Computed values

Ti4VC2N3 (R3m)
functional: PET-MAD-S 1.6 (machine-learned potential)
frequency of the lowest Γ-point optical mode (negative values denote imaginary frequencies): 120.9 cm^-1

cubic In2 Li1 Ru1 (Fm-3m), biaxially strained by +1.5% in the (110) plane
functional: PBE
frequency of the lowest Γ-point optical mode (negative values denote imaginary frequencies): 120.9 cm^-1